{"compound": "ZrNbMn4", "space_group": "P-3m1", "system": "(10-10) surface, 8.3 Å film", "method": "PBEsol", "remark": "doubtful", "density of states within about 0.2 eV of the Fermi level [states/eV per atom]": 1.271, "spin polarisation near the Fermi level [%]": 8.00, "largest spin moment on one atom [μB]": 3.056}
{"compound": "Ir3Cu2(0001) surface", "space_group": "R-3m, #166", "system": "10.7 Å film", "method": "r2SCAN", "density of states within about 0.2 eV of the Fermi level [states/eV per atom]": 1.534}
{"compound": "IrRh2Ni2Al5", "space_group": "P4/mmm", "system": "(110) surface, 8.3 Å film", "method": "LDA", "density of states within about 0.2 eV of the Fermi level [states/eV per atom]": 0.456}
{"compound": "ScNbGe", "system": "(001) film, about 7 Å thick (on the ordered crystal's own axes)", "method": "HISS+SOC", "density of states within about 0.2 eV of the Fermi level [states/eV per atom]": 0.512}
{"compound": "ScVB4", "system": "(11-20)-oriented slab, about 8 Å thick, with Lu for the outermost Sc", "method": "MS1", "density of states within about 0.2 eV of the Fermi level [states/eV per atom]": 0.308}
{"compound": "MnFe3CoNi(110) surface", "space_group": "P4mm, #99", "system": "6.9 Å film", "method": "r2SCAN", "density of states within about 0.2 eV of the Fermi level [states/eV per atom]": 0.754, "spin polarisation near the Fermi level [%]": -53.08, "largest spin moment on one atom [μB]": 3.829}
{"compound": "Pd3S(100) surface", "space_group": "Cmcm, #63", "system": "14.6 Å film", "method": "r2SCAN", "density of states within about 0.2 eV of the Fermi level [states/eV per atom]": 0.426}
{"compound": "Hf3Ni2Si4(110) surface", "space_group": "C2/m, #12", "system": "10.7 Å film", "method": "r2SCAN", "density of states within about 0.2 eV of the Fermi level [states/eV per atom]": 0.341}
{"compound": "Ir2CuO6", "space_group": "P42/mnm", "system": "(100) surface, 4.5 Å film", "method": "r2SCAN", "density of states within about 0.2 eV of the Fermi level [states/eV per atom]": 0.631}
{"compound": "RuCo2Cu", "space_group": "I-4m2", "method": "HSE06", "density of states within about 0.2 eV of the Fermi level [states/eV per atom]": 0.274, "spin polarisation near the Fermi level [%]": -18.89, "largest spin moment on one atom [μB]": 2.248}
{"compound": "Au5Ag2In3(001) surface", "space_group": "C2/c, #15", "system": "5.2 Å film", "method": "PBEsol", "remark": "doubtful", "density of states within about 0.2 eV of the Fermi level [states/eV per atom]": 0.425}
{"compound": "ZrCuGa", "space_group": "P-6m2, #187", "method": "r2SCAN+D3(BJ)-ATM", "density of states within about 0.2 eV of the Fermi level [states/eV per atom]": 0.282}
{"compound": "Ti3AgS6(11-20) surface", "space_group": "R-3, #148", "system": "5.8 Å film", "method": "r2SCAN", "density of states within about 0.2 eV of the Fermi level [states/eV per atom]": 0.843}
{"compound": "TiZn6(0001) surface", "space_group": "R-3m, #166", "system": "6.9 Å film", "method": "r2SCAN", "density of states within about 0.2 eV of the Fermi level [states/eV per atom]": 0.577}
{"compound": "TiTa2W2Mo4(100) surface", "space_group": "C2/m, #12", "system": "6.4 Å film", "method": "vdW-DF", "density of states within about 0.2 eV of the Fermi level [states/eV per atom]": 0.922}
{"compound": "Y6FeSn2", "space_group": "P-62m", "method": "HSE06", "density of states within about 0.2 eV of the Fermi level [states/eV per atom]": 0.282, "spin polarisation near the Fermi level [%]": 6.04, "largest spin moment on one atom [μB]": 3.064}